Simulation summary

low-density amorphous structure of InGaZnO4 at 5.53 grams per cubic centimetre, In atom (bonded to 6 O; 3.46 Å from the defect) at interstitial H (charge +1; as a hydroxyl; nearest metals Ga at 2.4 Å, Ga at 2.5 Å, In at 2.7 Å, Ga at 2.8 Å and In at 3.5 Å) / DFT (r2SCAN) (remark: not checked against measurements; a learned potential made the glass; without the cell's charged background, about 0.2 eV higher per unit of positive charge; with the core hole its sign may differ) / initial-state indium 1s core-electron binding energy minus its mean value in the film without defects: 0.04 eV / initial-state In 1s core-level binding energy shift relative to the same atom in the defect-free structure: 0.25 eV